Simulation summary

We ran OFR2 on A15 Mo3Ge [Pm-3n] (remark: doubtful: it includes the strain energy of another functional's geometry) and found that its heat of formation is -0.15 eV per atom. When Mo3Ge (Pm-3n) is measured, the formation enthalpy is -21 kJ/mol, or -0.0544 eV/atom.

We ran HSE06+D3(BJ) on NbMo<sub>2</sub>SSe<sub>5</sub> [#8] (remark: doubtful: it includes the strain energy of another functional's geometry) and found that its heat of formation is -0.86 eV per atom.

When V<sub>5</sub>WRu<sub>4</sub> [#123] is calculated with SevenNet-l3i5 (machine-learned potential), the heat of formation is -0.22 eV per atom.

We ran DFT-r2SCAN on Al3In3P2As3Sb [Pmm2] and found that its heat of formation is -0.44 eV per atom.

We ran DFT-PBEsol on Au<sub>9</sub>In<sub>3</sub>Bi<sub>2</sub>Sb [#146] and found that its heat of formation is -0.06 eV per atom.

When AlIn<sub>2</sub>GaP<sub>3</sub>Sb [#6] is calculated with r2SCAN+rVV10+SOC, the heat of formation is -0.37 eV per atom.

When PbSbO<sub>2</sub>Cl [#63] is calculated with DFT-r2SCAN (remark: doubtful: it includes the strain energy of another functional's geometry), the heat of formation is -1.49 eV per atom.

We ran DFT-r2SCAN on TiCo<sub>6</sub>Si<sub>6</sub> [#191] and found that its heat of formation is -0.46 eV per atom.

We ran DFT-HSE06 on Sr<sub>5</sub>Ca<sub>2</sub> [#12] (remark: doubtful: it includes the strain energy of another functional's geometry) and found that its heat of formation is 0.01 eV per atom.

When Rb<sub>2</sub>PdO<sub>2</sub> [#71] is calculated with r2SCAN+D3(BJ)-ATM, the heat of formation is -1.16 eV per atom.

When WMoSiGe3 [Cm] is calculated with DFT-HSE06 (remark: doubtful: it includes the strain energy of another functional's geometry), the heat of formation is -0.14 eV per atom.

We ran DFT-PBEsol on BaGa3Al [I4mm] and found that its heat of formation is -0.43 eV per atom.

When RbLiSnF<sub>6</sub> [#149] is calculated with SevenNet-l3i5 (machine-learned potential), the heat of formation is -2.79 eV per atom.

We ran BEEF-vdW on BaRu<sub>2</sub>Ge<sub>2</sub> [#70] (remark: doubtful: it includes the strain energy of another functional's geometry) and found that its heat of formation is -0.45 eV per atom.

When Y<sub>3</sub>RhIn<sub>2</sub>Al<sub>3</sub> [#189] is calculated with PET-MAD-S 1.6 (machine-learned potential), the heat of formation is -0.78 eV per atom.

We ran MACE-MPA-0 (machine-learned potential) on IrCu<sub>3</sub> [#166] and found that its heat of formation is 0.06 eV per atom.

We ran r2SCAN+D3(BJ)-ATM+SOC on Mg<sub>4</sub>Rh<sub>5</sub>Ge [#123] (remark: doubtful: it includes the strain energy of another functional's geometry) and found that its heat of formation is -0.53 eV per atom.

We ran WC on BaMgO<sub>2</sub> [#62] (remark: doubtful: it includes the strain energy of another functional's geometry) and found that its heat of formation is -2.71 eV per atom.

We ran DFT (LDA) on NiAuSn<sub>3</sub> [#14] (remark: doubtful: it includes the strain energy of another functional's geometry) and found that its heat of formation is -0.09 eV per atom.

We ran DFT-r2SCAN on Sr<sub>2</sub>N<sub>2</sub>Cl [#15] and found that its heat of formation is -1.38 eV per atom.

We ran DFT-r2SCAN on Ti4Zn2AlGa5 [Cm] and found that its heat of formation is -0.47 eV per atom.

When Au<sub>5</sub>Ag<sub>2</sub>Al [#55] is calculated with DFT-HSE06 (remark: doubtful: it includes the strain energy of another functional's geometry), the heat of formation is -0.14 eV per atom.

We ran DFT (LDA) on HfNiSi<sub>2</sub> [#129] (remark: doubtful: it includes the strain energy of another functional's geometry) and found that its heat of formation is -0.71 eV per atom.

When RaTe [#225] is calculated with DFT-HSE06, the heat of formation is -1.91 eV per atom.